Computed values

Mg2LaSc3Zr2O2 (Fmmm) by MACE-MPA-0 (machine-learned potential) (remark: doubtful: the cell and its end members may not have kept one structure) => enthalpy of mixing ΔH_mix from the P4/mmm end members MgSc2ZrO and MgLa2ZrO 26.36 meV/atom